r2SCAN+rVV10 predicts that BeCd2Te3 in P3m1, trigonal (remark: doubtful: it includes the strain energy of another functional's geometry) has a formation energy of -0.4 eV per atom.

r2SCAN meta-GGA predicts that Hg3Zn3Se4Te2 in Cm (at 2 GPa) has a calculated minimum vertical band gap of 0.378 eV.

SOGGA predicts that YGdAl4 in F-43m, cubic (remark: without LO-TO splitting) has a highest Γ-point phonon frequency of 403 cm-1.

optB88-vdW predicts that Co2Ni3Cu in P4/mmm, tetragonal has a calculated E_g of 0.0 eV.